Calculated properties

When F adatom on a bare TiN(100) slab (adsorbate loading of 0.86 per nm²) is calculated with rev-vdW-DF2, the shortest bond from adsorbate F to surface Ti is 1.83 Å.

We ran transition-state theory on HSE06-D3(BJ)//r2SCAN+rVV10 on bis(ethylcyclopentadienyl)ruthenium adsorbed on a full inhibitor layer of (dimethylamino)trimethylsilane (bound by SiMe3(NMe2) + H* → SiC3H9* + C2H7N; 3.0 per nm²), less one molecule per cell, on hydroxylated m-ZrO2(-111) surface (4.5 bridging OH/nm²) (1.33 nm² surface unit cell) (remark: not checked against measurements; with estimated vibrations) and found that its kB T² d ln k_des/dT for molecular desorption at 250 °C is 1.06 eV, its log10 of the first-order rate constant for molecular desorption in s⁻¹ at 150 °C is 5.6, its log10 of the first-order rate constant for molecular desorption in s⁻¹ at 250 °C is 8.0 and its log10 of the first-order rate constant for molecular desorption in s⁻¹ at 350 °C is 9.6.

When the reaction Si-H* + SiH2I2 → Si-SiH2I* + HI on dimerized Si(100)-(2×1) surface saturated with one H atom per dimer atom (1.18 nm² surface unit cell) is calculated with ωB97M-V//r2SCAN+rVV10 (remark: r2SCAN+rVV10 missed its lab check on barriers; other bonds change too; the saddle may be that of another motion), the transition-state energy relative to the adsorbed state is 1.69 eV, the apparent activation energy relative to the separated reactants is 1.18 eV and the largest step barrier relative to a minimum on the path is 1.84 eV.

We ran ωB97M-V//ωB97X-D3(BJ) on the gas-phase dissociative electron attachment e⁻ + NiMe2 → NiMe + CH3⁻ (remark: not checked against measurements; a ground state's spin is unsure) and found that its thermodynamic threshold energy at 0 K is 1.76 eV.

We ran r2SCAN with semicore states on an In atom (bonded to 5 O at 2.04 to 2.21 Å) in amorphous In-Ga oxide (In:Ga = 1:1) (defect-free, quenched sample 1) (remark: such values missed their lab check, which had only other elements; a learned potential made the glass) and found that its quadrupole coupling constant C_Q of ¹¹⁵In is -155 MHz.

We ran r2SCAN+rVV10 on the reaction O-H* + Ru(EtCp)2 → O-Ru(EtCp)* + EtCpH (Ru(EtCp)2 = bis(ethylcyclopentadienyl)ruthenium) at a full inhibitor layer of trimethoxy(phenyl)silane (bound by SiPh(OMe)3 + H* → SiC8H11O2* + CH4O; 2.1 per nm²) on amorphous SiO2 with 4.1 OH/nm² (1.45 nm² surface unit cell) (remark: one patch of a glass that a learned potential made; the slab has a lower form) and found that its qB(reacting O, TS) from Bader charge analysis is -1.44 e, its qB(reacting H, TS) from Bader charge analysis is 0.46 e, its qB(reacting Ru, TS) from Bader charge analysis is 0.79 e and its qB(reacting C, TS) from Bader charge analysis is -0.19 e.

We ran PBE0-D3(BJ) on the gas-phase reaction Zn(CF3)Cl → ZnCl + CF3 and found that its d(Zn-C) to the leaving ligand in the reactant is 1.965 Å, its sum of Wiberg-Mayer bond orders to the leaving ligand is 0.55, its relaxed force constant of the dissociating bond is 214 N/m, its q_Bader(leaving ligand) in the reactant is -0.44 e and its electronic dissociation energy to unrelaxed fragments is 307 kJ/mol.

When the Ag_Cu defect 3.6 Å below the Cu(100) surface is calculated with BEEF-vdW on rescaled rev-vdW-DF2 geometries (remark: the same calculation in rev-vdW-DF2 missed its lab check on pure metals), the substitutional formation energy E_form (Ag supplied by solid silver, Cu removed to solid copper) is 0.43 eV and the energy change on moving the impurity to this site from an equivalent site 5.4 Å below the surface is 0.00 eV.

We ran r2SCAN ΔSCF on r2SCAN+rVV10 geometries on an F atom (bonded to N; one of 3 alike) of intact adsorbed NF3 on clean Rh(111) (coverage = 1.01/nm2) (remark: its lab check passed, but had no case like this; at best metastable, as a reacted form is lower) and found that its BE(F 1s) relative to the Fermi edge with single-line experimental calibration is 685.54 eV.

We ran HSE06 on r2SCAN geometries on an In atom (bonded to 6 O; 3.21 Å from the defect) at an O vacancy (charge 0; the missing O was bonded to 1 In and 2 Ga; nearest metals Ga at 1.6 Å, Ga at 1.9 Å, In at 2.0 Å, Ga at 3.2 Å and In at 3.2 Å) in amorphous In-Ga-O with In:Ga = 3:1 (remark: such values missed their lab check, which had only other elements; a learned potential made the glass) and found that its quadrupole coupling constant C_Q of ¹¹⁵In is -282 MHz.

When a Ga atom (bonded to 4 O; 3.78 Å from the defect) at interstitial H (charge +1; as a hydroxyl; nearest metals In at 2.6 Å, Zn at 2.7 Å, Zn at 2.7 Å, Zn at 2.7 Å and Ga at 3.3 Å) in low-density amorphous InGaZnO4 (5.24 g/cm³) is calculated with r2SCAN (remark: not checked against measurements; a learned potential made the glass; without the cell's charged background, about 0.2 eV higher per unit of positive charge; with the core hole its sign may differ), the Ga 1s XPS binding energy shift (initial-state approximation) referenced to the mean of all Ga sites in the defect-free film is -0.01 eV and the initial-state contribution to the Ga 1s binding energy shift, referenced to the same atom with no defect present is 0.01 eV.

We ran PBEsol + defect scattering theory on off-center H on Si's site in Mo3Si [Pm-3n] (remark: not checked against measurements) and found that its residual resistivity per atomic percent in the dilute limit is 5.05 μΩ cm per at.%.

When the aqueous equilibrium [SbCl3(OH)]⁻ + H2O ⇌ [SbCl3(OH)2]²⁻ + H⁺ is calculated with ωB97M-V/SMD//B3LYP-D4 with 12 explicit outer waters (remark: this method missed its lab check; the method's mean absolute error on like measurements is 1.6 log units; a species often fell apart among outer waters), the acid dissociation constant (pKa) at 25 °C is 1.2 and the standard-state reaction Gibbs free energy (25 °C) is 6.9 kJ/mol.

When Pt on Si's site in beta-Si3N4 [P63/m] (charge -1, spin 1/2, about C1 symmetry, nucleus: N with 2 Si at 1.71 to 1.72 Å and 1 Pt at 2.04 Å, 2.04 Å from the atom with the most spin) is calculated with PBEsol on HSE06 geometries, the a_iso(¹⁴N) is 7.25 MHz, the ¹⁴N dipolar HFCC A_dip (A∥ = A_iso + 2A_dip) is 1.98 MHz, the e²Qq/h (¹⁴N) is -3.50 MHz and the Voronoi spin population of the atom is 0.039 electrons.

When the reaction Si-O + HCl → Si-Cl + H-O of one molecule with one Si-O bond in organosilicate glass (SiCOH) with 25% of its bridges as Si-CH2-Si (Si32C16O48H32 model) (single site chosen for low product energy, bond length: 1.63 Å, attacked Si coordination: 3 O + 1 C, leaving O coordination: 2 Si, bond angle at that O: 148°) is calculated with r2SCAN+rVV10 (remark: this method missed its lab check on reaction energies; the glass is a bond-switching model), the energy of reaction from the separated gas molecule and glass, negative when energetically favored is 0.07 eV.

We ran CCSD(T)//ωB97X-D3(BJ) on the gas-phase dissociative ionization e⁻ + SiF2(OSiH3) → SiF2 + SiH3O⁺ (rearranged) + 2 e⁻ (remark: not checked against measurements) and found that its thermodynamic threshold energy at 0 K is 9.83 eV.

When the reaction Ta(NMe2)5 → C10H29N5Ta* + H* (by C-H scission; Ta(NMe2)5 = pentakis(dimethylamido)tantalum) at a full inhibitor layer of acetic acid (bound by AcOH → C2H3O2* + ½ H2; 7.6 per nm²) on clean Ru(0001) (supercell area 1.57 nm², p_gas = 10 Pa) is calculated with transition-state theory on rev-vdW-DF2//r2SCAN+rVV10 (remark: not checked against measurements; from a constrained structure, not a true saddle; the inhibitors move aside, over an unknown barrier; with estimated vibrations), the Arrhenius parameter Ea for the rate constant from the adsorbed state at 250 °C is 4.86 eV, the log10 k_fwd (k_fwd in s⁻¹, adsorbed reactant) at 250 °C is -37.3 and the lg of the reactive collision probability at the surface at 250 °C is -52.8.

When the isolated neutral Rh–Ir diatomic system (lowest-energy state found, with respect to the isolated atoms) is calculated with scalar-relativistic Hartree-Fock (remark: not checked against measurements), the interaction energy at a separation of 0.4 Å is 7815.2 eV, the interaction energy at a separation of 0.45 Å is 5412.3 eV, the interaction energy at a separation of 0.5 Å is 3840.6 eV, the interaction energy at a separation of 0.6 Å is 2086.5 eV, the interaction energy at a separation of 0.7 Å is 1198.9 eV and the interaction energy at a separation of 0.8 Å is 698.3 eV.

When subsurface interstitial P under the Al-terminated γ-TiAl(110) surface (indices of the four-atom cell, 1.5 P atoms/nm², most stable site up to 2.15 Å deep) is calculated with rev-vdW-DF2, the maximum atomic displacement d_max in the host is 0.69 Å and the deformation energy E_def of the host lattice is 2.06 eV.

When Rh(acac)(CO)2 adsorbed on Si-terminated MnP-type RhSi(011) (axes b < a < c) (acac: acetylacetonate) is calculated with optB88-vdW//rev-vdW-DF2 (remark: the same calculation in rev-vdW-DF2 missed its lab check), the adsorption energy E_ads (negative = bound) is -2.93 eV and the ΔEf [Rh(s), CH4(g), H2O(g), H2(g) reference] is 6.42 eV.

We ran ωB97M-V/SMD//B3LYP-D4 on In–O bond cleavage in In(OH)2(H2O)-OIn(OH)2(H2O) (In2O3 cluster model) by two HF molecules in aqueous solution (explicit solvation by 3 extra waters, 1 molar etchant in preassociated form, bond from metal to entering group formed first) (remark: this method missed its lab check; the change with temperature is unreliable; the metal has fewer neighbors than in many solids, so may react far more easily than its film; the metal may hold too few waters; ωB97M-V's barriers on metals are below measured ones; forms with a further bridge, which can be much lower, were left out) and found that its largest free energy barrier at 80 °C measured from the reactants or any preceding minimum is 42.2 kJ/mol and its log10 of the pseudo-first-order Eyring rate constant per bond in s⁻¹ at 80 °C and 1 mol/L preassociated etchant is 6.6.

We ran optB88-vdW//rev-vdW-DF2 on an adlayer of NH2 on Al/Co-terminated CoAl(110) (0.91 nm² cell) (remark: not checked against measurements) and found that its integral formation energy per adsorbate at 1.1 nm⁻², NH3(g)/H2(g) references is -0.66 eV, its integral formation energy per adsorbate at 4.4 nm⁻², NH3(g)/H2(g) references is -0.61 eV, its integral formation energy per adsorbate at 8.8 nm⁻², NH3(g)/H2(g) references is -0.55 eV, its integral formation energy per adsorbate at 9.9 nm⁻², NH3(g)/H2(g) references is -0.43 eV, its integral formation energy per adsorbate at 11.0 nm⁻², NH3(g)/H2(g) references is -0.35 eV and its integral formation energy per adsorbate at 13.2 nm⁻², NH3(g)/H2(g) references is -0.09 eV.

When one impact of a neutral 14.3 eV Xe atom on clean Pt(111) (45° off-normal incidence, aimed along a line 0.88 Å from one top-layer Pt atom and 1.29 Å from another, substrate temperature 0 K, depths relative to the highest substrate atom, negative above it) is calculated with r2SCAN molecular dynamics (remark: one trajectory, not a mean), the potential energy gain after 1.3 fs is -0.07 eV, the potential energy gain after 16.5 fs is -0.11 eV, the potential energy gain after 30.6 fs is -0.11 eV, the potential energy gain after 44.8 fs is 0.05 eV, the potential energy gain after 59.1 fs is 0.63 eV and the potential energy gain after 73.9 fs is 2.85 eV.

When D019 Al3Y(0001) roughened by 0.5 monolayer of its own atoms on random lattice sites (averaged over 2 configurations, surface cell area 137 Å²) is calculated with LAK + Boltzmann transport (remark: the same calculation in r2SCAN missed its lab check on pure metals), the diffuse scattering fraction 1 - p (0 for specular scattering) is 0.687 and the resistivity increase due to surface scattering times film thickness, per surface, for thick films is 39.39 μΩ cm nm.

We ran ωB97M-V//r2SCAN+rVV10 on (cyclopentadienyl)tris(dimethylamido)hafnium adsorbed on a full inhibitor layer of bis(dimethylamino)dimethylsilane (bound by SiMe2(NMe2)2 + H* → SiC4H12N* + C2H7N; 1.7 per nm²), less one molecule per cell, on amorphous HfO2 with 6.7 OH/nm² (1.19 nm² surface unit cell) (remark: not checked against measurements; one patch of a glass that a learned potential made) and found that its molecular ΔE_ads (negative for binding) is -1.58 eV.

When the gas-phase oxidative addition Ru(C6H6) + HCl → RuH(C6H6)Cl is calculated with r2SCAN-D4//ωB97X-D3(BJ) (ωB97X-V for some structures) (remark: the same calculation in ωB97M-V missed its lab check on transition metals' reaction enthalpies), the heat of reaction ΔH at 298 K is -254.7 kJ/mol.

When a free-standing 1.86 nm thick (100) film of Au (gold) [Fm-3m] (9 monolayers, 300 K, transport along [011]) is calculated with PBEsol + non-self-consistent spin-orbit coupling on rescaled r2SCAN geometries (remark: not checked against measurements), the width-normalised Sharvin conductance GSh/W is 20.8 G₀/nm, the ballistic conductance per unit area is 0.878 ×10¹⁵ S/m², the ballistic G/A as a fraction of the bulk value is 0.958 and the relative conductivity σ/σ_bulk (constant-τ approximation, same τ for both) is 0.884.

We ran HSE06 on r2SCAN geometries on cleavage on the (110) plane of CaF2 (calcium fluoride) [Fm-3m] (CaF2 prototype, layer spacing at the cut 1.92 Å, each side ending in a mixed Ca/F plane) (remark: not checked against measurements) and found that its Griffith work of fracture after relaxation in a 1×1 in-plane cell (both fracture surfaces together) is 1.291 J/m^2.

We ran LAK on r2SCAN geometries on the perfect screw dislocation in InAs [F-43m] (Burgers vector 1/2⟨110⟩, line along ⟨110⟩, core structure: shuffle set, in the middle of a six-membered ring, dipole array with cores 21 Å apart) (remark: not checked against measurements; the cell has little or no gap, so it may not be converged) and found that its total dislocation energy per unit length, core plus elastic is 0.652 eV/Å.

We ran ωB97M(2) with measured sublimation enthalpies and rev-vdW-DF2's formation energy of the solid on the reaction 1/2 [RhCl(CO)2]2(g) + 2 AlI3(g) → RhAl(s) + AlClI2(g) + 2 CO(g) + 2 I2(g) (remark: the same calculation in ωB97M-V missed its lab check) and found that its 298 K reaction enthalpy is 2.15 eV.

We ran B3LYP-D4/C-PCM on the aqueous cleavage of the Si-O bond of Si(OSiH3)2(OH)-OH (a cluster model of SiO2) by HF (3 further explicit waters, etchant at 1 mol/L, associative path) (remark: this method missed its lab check) and found that its ΔG at 25 °C from the lower to the upper of the two points defining the ωB97M-V barrier is 63.6 kJ/mol.

When the initial uptake of (2,4-dimethylpentadienyl)(ethylcyclopentadienyl)ruthenium with no inhibitor on uncovered Cu(111) compared with a SiOCH surrogate, methylated amorphous SiO2 carrying 2.8 Si-bound CH3 and 1.4 OH per nm² (10 Pa precursor partial pressure) is calculated with transition-state theory on rev-vdW-DF2//r2SCAN+rVV10 (no better than guessing on published processes) (remark: this method missed its lab check on sticking probabilities; first steps on ideal surfaces, not a film's selectivity; one patch of a glass that a learned potential made; the slab may have a lower form; this approach missed its lab check on selectivity; uptake on Cu(111) may be too high; uptake on SiOCH may be too low), the log10 of the ratio of the uptake rate on Cu(111) to that on SiOCH at 250 °C is 3.9 and the log10 of the ratio of the uptake rate on Cu(111) to that on SiOCH at 350 °C is 3.1.